Compound & Space group & System & Functional & Result \\
\hline
platinum palladium sulfide (PtPdS4) & - & two-dimensional (2D) nanosheet, both in-plane lattice constants changed by -3% & DFT (PBEsol) & mean distance to the nearest neighbour 2.353 Å; height between the outermost atoms 2.576 Å; shortest distance from Pt to its first shell of neighbours 2.354 Å; longest distance from Pt to its first shell of neighbours 2.355 Å \\
In3GaO6 & R3 & +2.4% uniaxial strain along [0001], other dimensions held & DFT (PBE) & mean distance to the nearest neighbour 2.089 Å; shortest distance from O to its first shell of neighbours 2.006 Å; longest distance from O to its first shell of neighbours 2.329 Å \\